Compound  Space group  Functional  Result
PdAs₂F₈  C2/m, #12  r²SCAN+rVV10  electrons per atom (filled shells, F 2p) 5.5; band centre from the valence band top (filled shells, F 2p) -4.84 eV
FeNb3Se10  Pm  r²SCAN+rVV10  electrons per atom (filled shells, Fe 3d) 6.5; band centre from the Fermi level (filled shells, Fe 3d) -2.89 eV; electrons per atom (filled shells, Nb 4d) 4.1; electrons per atom (filled shells, Se 4p) 4.3; band centre from the Fermi level (filled shells, Se 4p) -3.59 eV
TiFePd2  P4/mmm  r²SCAN  electrons per atom (filled shells, Ti 3d) 2.8; band centre from the Fermi level (filled shells, Ti 3d) -2.37 eV; electrons per atom (filled shells, Fe 3d) 6.6; band centre from the Fermi level (filled shells, Fe 3d) -2.95 eV; electrons per atom (filled shells, Pd 4d) 9.3; band centre from the Fermi level (filled shells, Pd 4d) -3.91 eV
Mg₃Co₂Al₇  C2/c, #15  r²SCAN  electrons per atom (filled shells, Co 3d) 8.2; band centre from the Fermi level (filled shells, Co 3d) -1.86 eV; electrons per atom (filled shells, Al 3p) 2.5; band centre from the Fermi level (filled shells, Al 3p) -3.53 eV